Calculated properties

1. near-interface N_O in an a-Al2O3/a-InGaZnO4 stack, 2.7 angstroms inside the Al2O3 (amorphous) from interface 1: HISS (remark: one site in one model; includes a wider rearrangement of the stack; an unsure charge correction; its depth differs with its charge; the same calculation in HSE06 missed its lab check) transition level above valence band of amorphous InGaZnO4 (+5/+4) 2.01 eV, transition level above valence band of amorphous InGaZnO4 (+4/-1) 2.44 eV